Simulation summary

Within RPBE + harmonic transition-state theory, C_i diffusion in cobalt [No. 194] (FM, maximum diffusivity direction, within the (001) plane) (remark: this method missed its lab check on diffusivities) is found to have a log10 diffusivity (m²/s, T = 100 °C) of -22.8, a log10 diffusivity (m²/s, T = 400 °C) of -15.1, a log10 diffusivity (m²/s, T = 800 °C) of -11.6, an effective activation energy of diffusivity, −kB d(ln D)/d(1/T), at 400 °C of 1.27 eV and a log10 of the diffusion pre-exponential factor D0 (m²/s) at 400 °C of -5.6.